* bare Ru(0001) slab, Cl atom (bonded to Si, and to Ru of the surface; one of 2 alike) of intact adsorbed SiMe2Cl2, at a coverage of 0.99/nm²: RPBE ΔSCF on r²SCAN+rVV10 geometries (remark: its lab check passed, but had no case like this; at best metastable, as a reacted form is lower) core-level Cl 2p3/2 binding energy (from the Fermi level, calibrated to one measured line) 200.29 eV
* Ir(111) slab with a p(2×2) array of O adatoms in threefold fcc positions (¼ monolayer), Cl atom (bonded to S; one of 2 alike) of intact adsorbed SOCl2, at a coverage of 0.98/nm²: RPBE ΔSCF on r²SCAN+rVV10 geometries (remark: at best metastable, as a reacted form is lower) core-level Cl 2p3/2 binding energy (from the Fermi level, calibrated to one measured line) 197.92 eV
* amorphous HfO2 with 6.7 F per nm², Cl atom (bonded to H, and to Hf of the surface; donating an H bond to F) of intact adsorbed HCl, coverage 0.84 per nm²: r²SCAN ΔSCF on r²SCAN+rVV10 geometries (remark: its lab check passed, but had no case like this; one small patch, and a learned potential made the glass; the surface is metastable, as it has a lower form; at best metastable, as a reacted form is lower) core-level Cl 2p3/2 binding energy (from the vacuum level of the adsorbate-free surface, calibrated to one measured line) 206.96 eV
* bare β-Ga2O3(010), Cl atom (in Cl3Hf; bonded to Hf, and to Ga of the surface; one of 2 alike) of reacted HfCl4 (split into Cl3Hf (on Ga and O) and Cl (on Ga)), coverage 0.73 per nm²: r²SCAN ΔSCF on r²SCAN+rVV10 geometries (remark: its lab check passed, but had no case like this; the surface is metastable, as it has a lower form; other products may be lower) core-level Cl 2p3/2 binding energy (from the vacuum level of the adsorbate-free surface, calibrated to one measured line) 204.71 eV
* GaN(10-10) surface with every topmost Ga capped by one NH2 and every topmost N by one H, Cl atom (bonded to Hf; accepting an H bond from N; one of 2 alike) of intact adsorbed HfCl4, at a coverage of 1.01/nm²: r²SCAN ΔSCF on r²SCAN+rVV10 geometries (remark: its lab check passed, but had no case like this) core-level Cl 2p3/2 binding energy (from the vacuum level of the adsorbate-free surface, calibrated to one measured line) 202.73 eV
* bare monoclinic ZrO2(-111), Cl atom (bonded to 2 Zr of the surface) of reacted SOCl2 (split into ClOS (on O and Zr) and Cl (on Zr)), coverage 0.75 per nm²: PBEsol ΔSCF on r²SCAN+rVV10 geometries (remark: its lab check passed, but had no case like this; other products may be lower) core-level Cl 2p3/2 binding energy (from the vacuum level of the adsorbate-free surface, calibrated to one measured line) 203.41 eV
* bare C54-TiSi2(001), Cl atom (bonded to Mo, and to Ti of the surface; one of 3 alike) of intact adsorbed MoOCl4, coverage 0.64 per nm²: r²SCAN ΔSCF on r²SCAN+rVV10 geometries (remark: its lab check passed, but had no case like this; the thin slab distorts; the surface is metastable, as it has a lower form; partly dissociated, with a bond stretched by over 18%; at best metastable, as a reacted form is lower) core-level Cl 2p3/2 binding energy (from the Fermi level, calibrated to one measured line) 198.47 eV
* hydroxylated α-Al2O3(0001) termination with 15.3 μ-OH/nm², Cl atom (in Cl2Zr; bonded to Zr; one of 2 alike) of the adsorbed product of the step O-H* + O-ZrCl3* → (O)2ZrCl2* + HCl (earlier: ZrCl4 binds at O-H and loses Cl as HCl), at a coverage of 0.73/nm²: HSE06 ΔSCF on r²SCAN+rVV10 geometries (remark: its lab check passed, but had no case like this; the product may have lower forms) core-level Cl 2p3/2 binding energy (from the vacuum level of the adsorbate-free surface, calibrated to one measured line) 202.60 eV
* bare Rh(111) slab, Cl atom (bonded to P, and to Rh of the surface) of intact adsorbed PCl3, at a coverage of 1.01/nm²: PBEsol ΔSCF on r²SCAN+rVV10 geometries (remark: its lab check passed, but had no case like this; at best metastable, as a reacted form is lower) core-level Cl 2p3/2 binding energy (from the Fermi level, calibrated to one measured line) 199.11 eV
* bare Co(0001), Cl atom (bonded to W) of intact adsorbed WCl5, coverage 1.19 per nm²: r²SCAN ΔSCF on r²SCAN+rVV10 geometries (remark: its lab check passed, but had no case like this; a charge-transfer final state, so the main line may lie higher) core-level Cl 2p3/2 binding energy (from the Fermi level, calibrated to one measured line) 197.74 eV
* clean (110) surface of In0.5Ga0.5As, Cl atom (bonded to Hf, and to Ga of the surface) of intact adsorbed HfCl4, at a coverage of 0.69/nm²: HSE06 ΔSCF on r²SCAN+rVV10 geometries (remark: its lab check passed, but had no case like this; the alloy is an ordered stand-in) core-level Cl 2p3/2 binding energy (from the vacuum level of the adsorbate-free surface, calibrated to one measured line) 203.78 eV
* bare Pd(111) slab, Cl atom (in Cl3Si; bonded to Si; one of 2 alike) of reacted SiCl4 (split into Cl3Si (on Pd) and Cl (on Pd)), at a coverage of 0.95/nm²: PBEsol ΔSCF on r²SCAN+rVV10 geometries (remark: its lab check passed, but had no case like this; other products may be lower) core-level Cl 2p3/2 binding energy (from the Fermi level, calibrated to one measured line) 198.28 eV